Calculated properties

* pristine Cu(111), reaction [C4H9S]* + Si(NCO)4 → NCO* + [C4H9S]Si(NCO)3 at a full inhibitor layer of butanethiol (bound by BuSH → C4H9S* + ½ H2; 6.1 per nm²), less one molecule per cell,, 10 Pa gas pressure, 1.48 nm² cell: transition-state theory on r²SCAN+rVV10 (remark: not checked against measurements; with estimated vibrations) log10 of the rate constant of desorption of the gaseous product in s⁻¹ (250 °C) 12.3, log10 of the reaction probability per collision (250 °C) -19.4
* methylated amorphous SiO2 as a model for SiOCH, with 2.8 Si–CH3 nm⁻² and 1.4 OH nm⁻², reaction C2H3O2* + N2H4 → AcOH + NHNH2* at a full inhibitor layer of acetic acid (bound by AcOH + OH* → C2H3O2* + H2O; 0.7 per nm²), 10 Pa gas pressure, 1.45 nm² cell: transition-state theory on optB88-vdW//r²SCAN+rVV10 (remark: r2SCAN+rVV10 missed its lab check on layers' densities and losses; one patch of a glass that a learned potential made; the slab may have a lower form) log10 of the rate constant of desorption of the gaseous product in s⁻¹ (250 °C) 13.0
* amorphous HfO2 with 6.7 OH per nm², reaction O-H* + Hf(NEtMe)4 → O-Hf(NEtMe)3* + HNEtMe (Hf(NEtMe)4 = tetrakis(ethylmethylamido)hafnium) at a full inhibitor layer of bis(dimethylamino)dimethylsilane (bound by SiMe2(NMe2)2 + H* → SiC4H12N* + C2H7N; 1.7 per nm²), 1.19 nm² cell, gas at 10 Pa: transition-state theory on ωB97M-V//r²SCAN+rVV10 (remark: not checked against measurements; a surface atom is drawn up, over an unknown barrier; one patch of a glass that a learned potential made; with estimated vibrations) log10 of the rate constant of desorption of the gaseous product in s⁻¹ (250 °C) 12.3
* (2×1)-reconstructed Si0.5Ge0.5(100) with each dimer atom capped by one H, reaction Ge-H* + SiCl4 → Ge-Cl* + SiHCl3, 10 Pa gas pressure, 1.22 nm² cell: transition-state theory on HSE06-D3(BJ)//r²SCAN+rVV10 (remark: not checked against measurements; one random arrangement of the alloy) log10 of the rate constant of desorption of the gaseous product in s⁻¹ (250 °C) 12.9
* adsorbate-free (010) face of NiSi (Miller indices referred to the Pnma cell with b shortest), reaction [C4H9S]* + Hf(NMe2)4 → NMe2* + [C4H9S]Hf(NMe2)3 (Hf(NMe2)4 = tetrakis(dimethylamido)hafnium) at a full inhibitor layer of butanethiol (bound by BuSH → C4H9S* + H*; 4.4 per nm²), less one molecule per cell,, 10 Pa gas pressure, 1.13 nm² cell: transition-state theory on optB88-vdW//r²SCAN+rVV10 (remark: not checked against measurements; other bonds change too; the reference layer relaxed to a lower form; the slab has a lower form; with estimated vibrations) log10 of the rate constant of desorption of the gaseous product in s⁻¹ (250 °C) 10.6
* pristine Ru(0001), reaction [C6H5N]H* + Hf(OtBu)4 → [C6H5N]Hf(OtBu)3* + tBuOH (Hf(OtBu)4 = tetrakis(tert-butoxo)hafnium) at a full inhibitor layer of aniline (bound by aniline → C6H6N* + ½ H2; 1.9 per nm²), 10 Pa gas pressure, 1.57 nm² cell: transition-state theory on optB88-vdW//r²SCAN+rVV10 (remark: not checked against measurements; with estimated vibrations) log10 of the rate constant of desorption of the gaseous product in s⁻¹ (250 °C) 9.1, log10 of the reaction probability per collision (250 °C) -0.9
* amorphous Ta2O5 surface with an OH density of 4.7 nm⁻², reaction [C2H3O2]H* + Ru(EtCp)2 → [C2H3O2]Ru(EtCp)* + EtCpH (Ru(EtCp)2 = bis(ethylcyclopentadienyl)ruthenium) at a full inhibitor layer of acetic acid (bound by AcOH + OH* → C2H3O2* + H2O; 3.9 per nm²), 10 Pa gas pressure, 1.27 nm² cell: transition-state theory on r²SCAN+rVV10 (remark: not checked against measurements; one patch of a glass that a learned potential made; the reference layer relaxed to a lower form; the slab has a lower form; with estimated vibrations) log10 of the rate constant of desorption of the gaseous product in s⁻¹ (250 °C) 10.4
* amorphous TiO2 with 4.1 OH per nm², reaction [C4H9O3P]H* + Ru(EtCp)2 → [C4H9O3P]Ru(EtCp)* + EtCpH (Ru(EtCp)2 = bis(ethylcyclopentadienyl)ruthenium) at a full inhibitor layer of butylphosphonic acid (bound by BuPO3H2 + OH* → PC4H10O3* + H2O; 3.4 per nm²), 1.46 nm² cell, gas at 10 Pa: transition-state theory on optB88-vdW//r²SCAN+rVV10 (remark: not checked against measurements; one patch of a glass that a learned potential made; with estimated vibrations) log10 of the rate constant of desorption of the gaseous product in s⁻¹ (250 °C) 4.9
* Si(110) surface with each topmost Si atom capped by one hydrogen atom, reaction Ru(tmm)(CO)3 → Ru(tmm)(CO)2* + CO (Ru(tmm)(CO)3 = tricarbonyl(trimethylenemethane)ruthenium), 10 Pa gas pressure, 1.25 nm² cell: transition-state theory on optB88-vdW//r²SCAN+rVV10 (remark: not checked against measurements) log10 of the rate constant of desorption of the gaseous product in s⁻¹ (250 °C) 12.5
* monoclinic ZrO2(-111), hydroxylated (4.5 bridging OH per nm²), reaction [C4H10O3P]H* + Ru(EtCp)2 → [C4H10O3P]Ru(EtCp)* + EtCpH (Ru(EtCp)2 = bis(ethylcyclopentadienyl)ruthenium) at a full inhibitor layer of butylphosphonic acid (bound by BuPO3H2 + OH* → PC4H10O3* + H2O; 4.5 per nm²), less one molecule per cell,, 10 Pa gas pressure, 1.33 nm² cell: transition-state theory on ωB97M-V//r²SCAN+rVV10 (remark: not checked against measurements; the reference layer relaxed to a lower form; with estimated vibrations) log10 of the rate constant of desorption of the gaseous product in s⁻¹ (250 °C) 9.9
* H-terminated Ge(100)-(2×1), one H per surface dimer atom, reaction Ge-H* + B2H6 → Ge-B2H5* + H2, 10 Pa gas pressure, 1.28 nm² cell: transition-state theory on optB88-vdW//r²SCAN+rVV10 (remark: not checked against measurements; other bonds change too) log10 of the rate constant of desorption of the gaseous product in s⁻¹ (250 °C) 12.2
* disordered RuO2 layer on Ru(0001), with 3.8 OH per nm² (a model of ruthenium's native oxide), carrying the product of WF6 → WF5* + F* (with further changes of bonds), reaction WF5* + H2 → WHF4* + HF, 1.57 nm² cell, gas at 10 Pa: transition-state theory on r²SCAN+rVV10 (remark: not checked against measurements; one patch of a glass that a learned potential made; the precursor's own reaction is doubtful) log10 of the rate constant of desorption of the gaseous product in s⁻¹ (250 °C) 12.3, log10 of the reaction probability per collision (250 °C) -17.5
* amorphous MoO3 with 4.1 OH/nm² (model of the native oxide on Mo), reaction [C4H12NSi]* + Ru(tmm)(CO)3 → [C4H12NSi]Ru(tmm)(CO)2* + CO (Ru(tmm)(CO)3 = tricarbonyl(trimethylenemethane)ruthenium) at a full inhibitor layer of bis(dimethylamino)dimethylsilane (bound by SiMe2(NMe2)2 + H* → SiC4H12N* + C2H7N; 2.0 per nm²), 10 Pa gas pressure, 1.46 nm² cell: transition-state theory on optB88-vdW//r²SCAN+rVV10 (remark: not checked against measurements; one patch of a glass that a learned potential made; with estimated vibrations) log10 of the rate constant of desorption of the gaseous product in s⁻¹ (250 °C) 12.8
* pristine Pt(111), reaction C5H4N* + H2O → pyridine + OH* at a full inhibitor layer of pyridine (bound by pyridine → C5H4N* + ½ H2; 4.2 per nm²), 10 Pa gas pressure, 1.67 nm² cell: transition-state theory on r²SCAN+rVV10 (remark: this method missed its lab check on layers' densities and losses) log10 of the rate constant of desorption of the gaseous product in s⁻¹ (250 °C) 11.5, log10 of the reaction probability per collision (250 °C) -16.0
* TiN(100) (clean surface), reaction [CH3O3S]* + Mo(CO)6 → [CH3O3S]Mo(CO)5* + CO at a full inhibitor layer of methanesulfonic acid (bound by MeSO3H → CH3SO3* + ½ H2; 5.6 per nm²), less one molecule per cell,, 10 Pa gas pressure, 1.78 nm² cell: transition-state theory on r²SCAN+rVV10 (remark: not checked against measurements; with estimated vibrations) log10 of the rate constant of desorption of the gaseous product in s⁻¹ (250 °C) 8.4, log10 of the reaction probability per collision (250 °C) -12.0
* Cu2O(100) with 5.6 bridging OH per nm² (a model of copper's native oxide), carrying the product of MoCp2H2 → MoH(C5H5)2* + H*, reaction MoH(C5H5)2* + H2 → MoH2(C5H5)* + CpH, 10 Pa gas pressure, 1.43 nm² cell: transition-state theory on r²SCAN+rVV10 (remark: not checked against measurements) log10 of the rate constant of desorption of the gaseous product in s⁻¹ (250 °C) 8.3, log10 of the reaction probability per collision (250 °C) -21.3